First-principles data

O_i at the NiAl(110)/w-AlN(000-1) (N-terminated) commensurate interface, solute coverage 1 atom per 0.93 nm², 8:11 coincidence cell, 12.4° rotation, AlN strained 3.7% and -2.7%
functional: PBEsol
remark: not checked against measurements; an idealized interface, with no sites tried inside the AlN
minimum segregation energy over all sites, referenced to an interstitial site in bulk NiAl (negative = attractive): -2.75 eV

F interstitial at the coincidence-lattice interface between NiAl(110) and bilayer graphene, 1.04 nm² per solute atom, 9:20 coincidence of surface unit cells, 30° in-plane rotation, strain in graphene of 0.8% and -1.2%
functional: r2SCAN+rVV10
remark: not checked against measurements; an idealized interface, with no sites tried inside the graphene
minimum segregation energy over all sites, referenced to an interstitial site in bulk NiAl (negative = attractive): -3.58 eV

interstitial O at the asymmetric 52.2° grain boundary (3 -4 0)/(2 -11 10) (Σ75) in CsCl-type NiAl, site ranked 3 of 141 from the most stable by a learned potential, 0.81 solute atoms per nm²
functional: RPBE
remark: not checked against measurements; counted from an added atom in the bulk, though it's lower there on a host's site; may depend on the cell's size
segregation energy from an interstitial site in bulk NiAl (negative if bound): -1.71 eV